- monoclinic ZrO$_{2}$, germanium–yttrium complex (Ge$_{\mathrm{Zr}}$–Y$_{\mathrm{Zr}}$), charge 0, spin 1/2, about C1 symmetry, nucleus: Zr with 7 O at 2.02 to 2.36 Å, 2.12 Å from the atom with the most spin: r2SCAN on HSE06 geometries (remark: a lower, rearranged state exists) ⁹¹Zr nuclear quadrupole coupling constant (NQCC) -40.1 MHz, spin-up minus spin-down electron count in the atom's Voronoi cell -0.016 electrons
- an In vacancy near the interface of pseudomorphic In0.5Ga0.5As on InP(001), 2.2 Å into the In0.5Ga0.5As from interface 1, at a site bonded to 4 As: HSE06 hybrid DFT (remark: one site in one model; one charge is only metastable; a nearby site is lower; a lower state of another sort isn't counted; the defect moves or rebonds away from this site; this method missed its lab check; includes rebonding) configuration coordinate displacement ΔQ for the +1/-3 transition 22.4 amu^½ Å
- diffusion of the pair of substitutional Sn and a vacancy on Al sites along the (112)[1-10] symmetric tilt grain boundary in θ-CuAl2: r2SCAN meta-GGA (remark: not checked against measurements) segregation energy of the defect from the CuAl$_{2}$ lattice interior (negative = trapped at the boundary) -1.16 eV
- InGaZnO$_{4}$ in the amorphous state, O atom (bonded to 1 In and 2 Ga; 3.03 Å from the defect) at an O vacancy with one H 3.5 Å away (charge -1; as H on metal; the missing O was bonded to 3 In and 1 Ga; the metals nearest to the vacant site are In at 1.6 Å, In at 1.8 Å, In at 2.2 Å, Zn at 3.5 Å and Ga at 3.6 Å): LAK on r2SCAN geometries (remark: such values missed their lab check; a learned potential made the glass; metals trap two of the electrons, and in HSE06 such forms are almost never as stable as charge +1) ¹⁷O quadrupole coupling constant (C_Q) 5.83 MHz
- reaction Al(iPr-amd)(C2H5)* → Al(iPr-amd)* + C2H5* on Al-terminated Ni2Al3(10-11), iPr-amd: N,N'-diisopropylacetamidinate: RPBE//rev-vdW-DF2 (remark: the barrier may be far too high, as the top wasn't joined to the reactant; no saddle, as the path falls straight to the products) energy barrier of the proposed pathway from the adsorbed reactant 0.25 eV
- reaction Co(Me-amd)2* → Co(CH3NC(CH3)NCH2)(Me-amd)* + H* on Co/Si-terminated CoSi2(110), Me-amd: N,N'-dimethylacetamidinate: optB88-vdW//rev-vdW-DF2 (remark: the same calculation in rev-vdW-DF2 missed its lab check) barrier height from the adsorbed reactant to the transition state 1.15 eV, saddle-point energy with respect to the gaseous reactant -2.35 eV
- F-terminated m-HfO$_{2}$($\bar{1}$11) (18.3 F nm⁻²), surface Hf atom (bonded to 4 F and 4 O; 2.2 Å below the adsorbate-free surface's top heavy atom) beside intact adsorbed CF3COOH, coverage 0.76 per nm²: PBEsol ΔSCF on r2SCAN+rVV10 geometries (remark: its lab check passed, but had no case like this; the surface is metastable, as it has a lower form; its calibration, in a metal, may not carry over; a bond of the surface opens; less sure for a transition metal in a compound) Hf 4f7/2 binding energy (referenced to the vacuum level of the adsorbate-free surface, calibrated to one measured line) 24.21 eV
- In$_{2}$O$_{3}$ in the amorphous state, In atom (bonded to 5 O; 2.98 Å from the defect) at interstitial H (charge -1; as a hydroxyl; nearest metals In at 2.6 Å, In at 2.7 Å, In at 2.8 Å, In at 2.8 Å and In at 2.9 Å): LAK on r2SCAN geometries (remark: such values missed their lab check, which had only other elements; a learned potential made the glass; metals trap two of the electrons, and in HSE06 such forms are almost never as stable as charge +1; includes a lasting rearrangement of the glass) C_Q(¹¹⁵In) -142 MHz
- theta-Al$_{2}$O$_{3}$, Zn$_{\mathrm{i}}$ migration, path: the lowest for long-range travel along one line, charge +2: DFT (PBEsol) (remark: not checked against measurements) migration barrier E$_{m}$ 0.87 eV, migration volume (positive if pressure raises the barrier) -0.3 Å3, slope of migration energy vs. tensile biaxial strain in the (001) plane -188 meV/%, strain coefficient of the migration energy under uniaxial tension along [100] -38 meV/%
- TaSi$_{2}$ (space group P6$_{2}$22, No. 180), iridium interstitial (Ir$_{\mathrm{i}}$): PBEsol on r2SCAN geometries (remark: not checked against measurements) Ir defect formation energy (reference: elemental bulk Ir) 2.74 eV
- Ga-Zn-O in the amorphous phase (Ga:Zn at. ratio 1:2), H atom (neighbours Zn at 1.66 Å (which has 3 O), Zn at 1.78 Å (4 O); nearest O at 2.53 and 2.67 Å) at an O vacancy holding one H (charge +1; as H on metal; the missing O was bonded to 4 Zn; nearest metals Zn at 1.7 Å, Zn at 2.0 Å, Zn at 2.2 Å, Zn at 2.7 Å and Zn at 3.2 Å): HSE06 on r2SCAN geometries (remark: such values missed their lab check, which had only other elements; a learned potential made the glass) NQCC C_Q for ²H 0.055 MHz, EFG asymmetry parameter η 0.38
- monolayer SnS2 on a polar monolayer of α-In2Se3-type Ga2Se3, 1×1 on 1×1 cells, the polar layer strained to fit, the polar layer's dipole away from SnS2, which lies on its sixfold side: rev-vdW-DF2 (remark: not checked against measurements) electrostatic potential step ΔV (upper minus lower vacuum) -1.266 V
- breakdown of RuCl2(CO)3* into RuCl2(CO)2* and CO* on an Ru(0001) surface carrying a preadsorbed Zn layer of 15.7 atoms per nm², A = 1.02 nm²: r2SCAN+rVV10//rev-vdW-DF2 (remark: the same calculation in rev-vdW-DF2 missed its lab check on clean surfaces' barriers; it may split as it lands) barrier height from the adsorbed reactant to the transition state 1.09 eV
- clean (111) surface of platinum, B atom (in B2H3; bonded to 2 H and B, and to 2 Pt of the surface; one of 2 alike) of reacted B2H6 (split into B2H3 (on Pt) and 3 × H (on Pt)), coverage 0.94 per nm²: RPBE ΔSCF on r2SCAN+rVV10 geometries (remark: not checked against measurements; other products may be lower) work-function-corrected B 1s BE shift (adsorbate-free surface Φ added) relative to B bonded to 4 H and B in gas-phase B$_{2}$H$_{6}$ -2.40 eV
- outward diffusion of F at the Ru/Si-terminated CsCl-type RuSi(110) surface, the most weakly bound atom of an adsorbed layer of 9.6 F atoms/nm² (7 per cell), with the others left on the surface, from its most stable site 2.15 to 4.3 Å deep to that up to 2.15 Å deep: RPBE on rescaled rev-vdW-DF2 geometries (remark: not checked against measurements; the saddle leads to a state with a displaced host atom; not the effective barrier, as the route passes a lower minimum that would trap the atom) energy of the saddle point relative to the starting site, without zero-point energy 0.23 eV
- OH-terminated α-cristobalite SiO$_{2}$(101), 4.9 single SiOH/nm², reaction O-Co(C5H5)* + H2 → O-CoH* + CpH (co-reactant's ligand exchange; following O-H* + CoCp2 → O-Co(C5H5)* + CpH; the grafted Co is bonded to one O and one OH of the surface), 1.63 nm² cell: RPBE//r2SCAN+rVV10 (remark: not checked against measurements; its electronic state is in doubt; the reference surface isn't in its lowest form) binding energy before reaction (negative if bound) -0.30 eV, ΔE$_{rxn}$ from the separated reactants to the separated products 1.06 eV, reaction energy to the adsorbed product state, referenced to the separated reactants, before desorption 0.27 eV
- 4H-SiC(000$\bar{1}$) with one H on each top C atom, after adsorbing 12.2 H per nm², 0.98 nm² cell: r2SCAN+rVV10 (remark: a rebuilt layer, which a real surface needn't reach; on the hexagonally stacked one of this polytype's two terraces) q_H from Bader charge analysis, averaged over added H with 1 C in the first coordination shell -0.01 e, r(H-C), average bond length for added H atoms bonded to 1 C 1.084 Å
- Ti diffusion along the Σ5 (001) twist grain boundary in fcc Al: RPBE (remark: the same calculation in r2SCAN missed its lab check) excess energy of Ti on a substitutional site over the most favorable Ti configuration there 0.00 eV, energy of the Ti_Al–V_Al pair relative to the most stable Ti state there 0.49 eV, ΔE of the Ti interstitial or interstitialcy vs. the most stable Ti configuration there 0.96 eV
- bare AlN(10$\bar{1}$0) surface with no adsorbates, band of the torsion of CH3 bonded to N (mixed with the motion of the slab's own bonds; 5 modes per cell) at the reacting site after the step Hf(NMe2)4 → Hf(NMe2)3* + NMe2*, 0.9 nm² cell: DFT (PBEsol) (remark: not checked against measurements; the product may have lower forms; less sure, as it couples to atoms that were held; rough, from few k-points) infrared intensity per cell, sum of the two in-plane polarizations 130 km/mol
- hydroxylated rutile SnO$_{2}$(110) with 4.7 terminal and 4.7 bridging OH per nm², Zn atom (in HOZn; bonded to O, and to 2 O of the surface) of the adsorbed product of the step O-ZnEt* + H2O → O-Zn(OH)* + C2H6 (earlier: ZnEt2 binds at O-H and loses Et as C2H6), coverage 0.78 per nm²: r2SCAN ΔSCF on r2SCAN+rVV10 geometries (remark: its lab check passed, but had no case like this; its calibration, in a metal, may not carry over; the product may have lower forms) Zn 2p3/2 binding energy (referenced to the vacuum level of the adsorbate-free surface, calibrated to one measured line) 1027.47 eV
- β-Ga$_{2}$O$_{3}$ (space group C2/m, No. 12), silver incorporated on the gallium sublattice (Ag$_{\mathrm{Ga}}$), charge +2, on the Ga site with 6 O at 1.94 to 2.07 Å: r2SCAN meta-GGA average Bader charge of 2 O atoms 2.0 Å from the defect center (lower-valued of 2 types at that distance) -1.08 e, mean net Bader charge of 2 oxygen atoms located 2.0 Å from the center of the defect (algebraically higher of 2 site types there) -1.03 e, average net Bader charge of 2 oxygen atoms at a distance of 2.1 Å from the defect centre -1.09 e, average net Bader charge of 4 gallium atoms at a distance of 3.1 Å from the defect centre 2.00 e, average net Bader charge of 5 gallium atoms at a distance of 3.4 Å from the defect centre 1.92 e, Bader atomic charge at a single O site (distance to defect centre: 3.4 Å) -1.29 e
- Zr on B's site in free-standing monolayer h-BN: r2SCAN+rVV10 (remark: the conduction band edge is a weakly bound state; such values missed their lab check) (+/0) donor level below the conduction band 3.65 eV
- Ru at the Σ7 (321)[-111] symmetric tilt grain boundary in fcc Cu, substituting for Cu, 4.18 solute atoms per nm²: r2SCAN meta-GGA shortest Ru-Cu contact 2.52 Å, Q$_{Bader}$ of solute Ru -0.10 e, additional expansion perpendicular to the boundary plane vs. the clean boundary 0.00 Å
- substitutional Ti on the Si site with added H near the Si$_{4}$O$_{5}$N$_{2}$/Si(001) interface, 3.1 Å into the Si from interface 1: HSE06 hybrid DFT (remark: one site in one model; not checked against measurements) passivation energy relative to H$_{2}$ molecules (negative if exothermic) with the Fermi level at Si midgap 0.13 eV
- clean Si(001)-2×1, reaction H2S(g) → SH* + H* (dissociative adsorption) at facing atoms of two dimer rows (bare Si and bare Si), 2.36 nm² cell: r2SCAN+rVV10 (remark: this method missed its lab check on barriers; a state with two lone dangling bonds may have a lower, spin-polarized form) activation energy from the adsorbed state 0.21 eV, relative energy of the transition state (zero = separated reactants) -0.80 eV, backward reaction barrier 1.69 eV
- Ge(100)-(2×1), with one H on each dimer atom, etch step (*Ge)2GeH2 → the surface without it + GeH2(g) (GeH2 leaving; once the site has reacted with 1 H2), 1.28 nm² cell: r2SCAN+rVV10 (remark: this method missed its lab check on desorption) rxn energy (to sep. products) 3.99 eV
- entrance-channel complex of the protolysis PtF$_{6}$(g) + HN(CH$_{3}$)$_{2}$(g) → Pt(N(CH$_{3}$)$_{2}$)F$_{5}$(g) + HF(g), triplet: ωB97X-D3(BJ) r_H–F (bond formed during the reaction) 1.51 Å, Mayer bond order for the hydrogen–fluorine bond established in the course of the reaction 0.18
- elementary step O$_{3}$* + * → O$_{2}$* + O* on Ni(111): RPBE//rev-vdW-DF2 (remark: a stray imaginary mode, so a lower structure may lie near; it probably has a faster way to split; no saddle, as the path falls straight to the products; further bonds break past the saddle) energy barrier of the proposed pathway from the adsorbed reactant 0.00 eV
- adsorbate-free rutile-type TiO$_{2}$(110), ordered monolayer of the thiol C10H5F17S (R-SH → RS* + H*, R = 1H,1H,2H,2H-perfluorodecyl, H* on a surface anion), 3.49 molecules per nm², 2 per cell: optB88-vdW on rev-vdW-DF2 geometries (remark: this kind of calculation missed its lab check; sensitive to the slab's thickness; such changes were mostly too negative; protons moved, so the layer isn't quite the equation's product) change in work function after coating, taken as the vacuum-level step with band bending neglected 0.19 eV
- Ga-Zn-O in the amorphous phase (Ga:Zn at. ratio 5:1), O atom (of a hydroxyl; neighbours Zn at 1.98 Å (which has 5 O), Ga at 2.11 Å (5 O), Ga at 2.18 Å (5 O); H at 0.969 Å; 0.97 Å from the defect) at interstitial H (charge +1; as a hydroxyl; nearest metals Ga at 2.4 Å, Zn at 2.4 Å, Ga at 2.6 Å, Ga at 3.1 Å and Ga at 3.2 Å), 1 eV broadening, energy scale calibrated to ZnO's measured peak: LAK with a full core hole on r2SCAN geometries (remark: not checked against measurements; a learned potential made the glass) O K-edge absorption cross section at the 1st of 2 peaks 1.56 Mb, σ$_{abs}$ at O K-edge peak 2 of 2 0.85 Mb
- HfB$_{2}$ (space group P6/mmm, No. 191), Ta$_{\mathrm{i}}$ migration: optB86b-vdW on r2SCAN geometries (remark: not checked against measurements) energy cost of the true interstitial over the most stable form, where it replaces a host atom on its site 0.07 eV
- a free-standing (-111) film of 6 cation layers cut from monoclinic (P21/c) ZrO2, bare, doped with 2 Lu for Zr and 1 O vacancy per 44 Å² cell, dopants in the middle layers: r2SCAN+rVV10 (remark: not checked against measurements; the k-mesh can miss a band edge; 4f levels left out) ionisation energy on the higher-vacuum-level side 6.85 eV, IP (surface with the lower vacuum level) 6.80 eV, electron affinity χ on the side with the higher vacuum level 3.07 eV, electron affinity (E$_{vac}$ − E$_{C}$), lower-E$_{vac}$ surface 3.02 eV, calculated band gap E$_{g}$ (counting any surface states) 3.8 eV